DFT results

MS2 run on LiVS2 [No. 12] finished: net spin moment = 0.0 Bohr magnetons per atom
PBE run on Ba2TiVO6 [P4/mmm] finished: ΔH_f = -2.9 eV per atom
optB88-vdW run on Al3Nb3N8 [No. 166] finished: reciprocal of the direction-averaged inverse hole effective mass = 0.588 m_0
PBE run on GaBP2 [No. 115] finished: reciprocal of the direction-averaged inverse hole effective mass = 0.243 m_0